* Ti2Ni3Zn in P-3m1: DFT-r2SCAN field gradient Vzz (Zn) 0.46 ×10²¹ V/m², field gradient's asymmetry (Zn) 0.05, quadrupole coupling size (Zn) 1.35 MHz, highest NQR line (Zn) 0.404 MHz
* Rb2ZnPt2O6 in C2/m: DFT-r2SCAN field gradient Vzz (Rb) -11.4 ×10²¹ V/m², field gradient's asymmetry (Rb) 0.05, quadrupole coupling size (Rb) 36.9 MHz, highest NQR line (Rb) 18.5 MHz, field gradient Vzz (Zn) 5.11 ×10²¹ V/m², field gradient's asymmetry (Zn) 0.10
* Sr2Ca3Au4 in P2_1/c: DFT-r2SCAN field gradient Vzz (Sr) -1.64 ×10²¹ V/m², field gradient's asymmetry (Sr) 0.82, quadrupole coupling size (Sr) 12.1 MHz, highest NQR line (Sr) 1.90 MHz
* AuGa2Te4 in P-42m: r²SCAN+rVV10 field gradient Vzz (Ga) 1.40 ×10²¹ V/m², field gradient's asymmetry (Ga) 0.21, quadrupole coupling size (Ga) 5.78 MHz, highest NQR line (Ga) 2.91 MHz, field gradient Vzz (Te) -16.6 ×10²¹ V/m², field gradient's asymmetry (Te) 0.57
* CaLu2O4 in Fd-3m: DFT-r2SCAN field gradient Vzz (Ca) 0.00 ×10²¹ V/m², field gradient Vzz (Lu) -14.9 ×10²¹ V/m², field gradient's asymmetry (Lu) 0.00, quadrupole coupling size (Lu) 1255 MHz, highest NQR line (Lu) 269 MHz, field gradient Vzz (O) -1.01 ×10²¹ V/m²
* TlPbYBr6 in P-31c: r²SCAN+rVV10 field gradient Vzz (Br) -11.6 ×10²¹ V/m², field gradient's asymmetry (Br) 0.22, quadrupole coupling size (Br) 86.4 MHz, highest NQR line (Br) 43.5 MHz
* Sr2MgIn8 in P4/mmm: DFT-r2SCAN field gradient Vzz (Sr) -0.87 ×10²¹ V/m², field gradient's asymmetry (Sr) 0.00, quadrupole coupling size (Sr) 6.42 MHz, highest NQR line (Sr) 1.07 MHz, field gradient Vzz (Mg) -0.35 ×10²¹ V/m², field gradient's asymmetry (Mg) 0.00
* LiSH in Ama2: DFT-r2SCAN field gradient Vzz (Li) -0.019 ×10²¹ V/m², field gradient's asymmetry (Li) 0.19, quadrupole coupling size (Li) 0.019 MHz, highest NQR line (Li) 0.009 MHz, field gradient Vzz (H) 2.27 ×10²¹ V/m², field gradient's asymmetry (H) 0.02
* ScZrV2O6 in P1: r²SCAN+U field gradient Vzz (Sc) 2.39 ×10²¹ V/m², field gradient's asymmetry (Sc) 0.25, quadrupole coupling size (Sc) 12.7 MHz, highest NQR line (Sc) 2.70 MHz, field gradient Vzz (Zr) 4.24 ×10²¹ V/m², field gradient's asymmetry (Zr) 0.24
* Ba2Mg3In2 in C2/m: DFT-r2SCAN field gradient Vzz (Ba) 9.52 ×10²¹ V/m², field gradient's asymmetry (Ba) 0.53, quadrupole coupling size (Ba) 54.3 MHz, highest NQR line (Ba) 28.4 MHz, field gradient Vzz (In) 7.34 ×10²¹ V/m², field gradient's asymmetry (In) 0.17
* Mg2In2Sn3 in Cmmm: DFT-r2SCAN field gradient Vzz (Mg) 0.78 ×10²¹ V/m², field gradient's asymmetry (Mg) 0.19, quadrupole coupling size (Mg) 3.76 MHz, highest NQR line (Mg) 1.12 MHz, field gradient Vzz (In) -5.31 ×10²¹ V/m², field gradient's asymmetry (In) 0.03
* ScV2O4 in I4_1/amd: r²SCAN+U field gradient Vzz (Sc) -1.77 ×10²¹ V/m², field gradient's asymmetry (Sc) 0.00, quadrupole coupling size (Sc) 9.44 MHz, highest NQR line (Sc) 2.02 MHz, field gradient Vzz (V) -4.55 ×10²¹ V/m², field gradient's asymmetry (V) 0.25
* Ba6IrO2 in C2/c: r²SCAN+rVV10 field gradient Vzz (O) 1.31 ×10²¹ V/m², field gradient's asymmetry (O) 0.82, quadrupole coupling size (O) 0.811 MHz, highest NQR line (O) 0.221 MHz
* Ba2SrGa2Si2 in Immm: DFT-r2SCAN field gradient Vzz (Si) 1.57 ×10²¹ V/m², field gradient's asymmetry (Si) 0.98
* HfTiCSe in P-6m2: DFT-r2SCAN field gradient Vzz (Hf) 7.44 ×10²¹ V/m², field gradient's asymmetry (Hf) 0.00, quadrupole coupling size (Hf) 606 MHz, highest NQR line (Hf) 130 MHz, field gradient Vzz (Ti) 0.61 ×10²¹ V/m², field gradient's asymmetry (Ti) 0.00
* Sc4C2BiSb in P-6m2: DFT-r2SCAN field gradient Vzz (C) 0.47 ×10²¹ V/m², field gradient's asymmetry (C) 0.00, field gradient Vzz (Bi) -79.6 ×10²¹ V/m², field gradient's asymmetry (Bi) 0.00, quadrupole coupling size (Bi) 812 MHz, highest NQR line (Bi) 135 MHz
* Ti2C in Pnma: DFT-r2SCAN field gradient Vzz (C) 0.51 ×10²¹ V/m², field gradient's asymmetry (C) 0.09
* C14H11O4Rb in C2/c: r²SCAN+rVV10 field gradient Vzz (Rb) -3.54 ×10²¹ V/m², field gradient's asymmetry (Rb) 0.78, quadrupole coupling size (Rb) 11.4 MHz, highest NQR line (Rb) 6.26 MHz
* Au8Zn2Al in C2/m: DFT-r2SCAN field gradient Vzz (Zn) -3.74 ×10²¹ V/m², field gradient's asymmetry (Zn) 0.81, quadrupole coupling size (Zn) 11.0 MHz, highest NQR line (Zn) 3.01 MHz, field gradient Vzz (Al) 2.16 ×10²¹ V/m², field gradient's asymmetry (Al) 0.83
* Au2GeTe in R-3m: DFT-r2SCAN field gradient Vzz (Ge) 7.34 ×10²¹ V/m², field gradient's asymmetry (Ge) 0.00, quadrupole coupling size (Ge) 34.8 MHz, highest NQR line (Ge) 5.80 MHz, field gradient Vzz (Te) 13.0 ×10²¹ V/m², field gradient's asymmetry (Te) 0.00
* HfZrB3 in Cmcm: DFT-r2SCAN field gradient Vzz (Hf) -12.9 ×10²¹ V/m², field gradient's asymmetry (Hf) 0.23, quadrupole coupling size (Hf) 1051 MHz, highest NQR line (Hf) 224 MHz, field gradient Vzz (Zr) 3.93 ×10²¹ V/m², field gradient's asymmetry (Zr) 0.10
* MnAl2Br2Cl6 in C2/m: r²SCAN+U+rVV10 field gradient Vzz (Mn) -1.65 ×10²¹ V/m², field gradient's asymmetry (Mn) 0.53, quadrupole coupling size (Mn) 13.2 MHz, highest NQR line (Mn) 3.77 MHz, field gradient Vzz (Al) -1.85 ×10²¹ V/m², field gradient's asymmetry (Al) 0.31
* Ag3Sc3ZrS8 in R-3m: DFT-r2SCAN field gradient Vzz (Ag) -2.15 ×10²¹ V/m², field gradient's asymmetry (Ag) 0.18, field gradient Vzz (Sc) 0.41 ×10²¹ V/m², field gradient's asymmetry (Sc) 0.17, quadrupole coupling size (Sc) 2.20 MHz, highest NQR line (Sc) 0.471 MHz
* Ti6NbIn in Pm-3: DFT-r2SCAN field gradient Vzz (Ti) -2.70 ×10²¹ V/m², field gradient's asymmetry (Ti) 0.96, quadrupole coupling size (Ti) 16.1 MHz, highest NQR line (Ti) 3.11 MHz, field gradient Vzz (Nb) -0.86 ×10²¹ V/m², field gradient's asymmetry (Nb) 0.00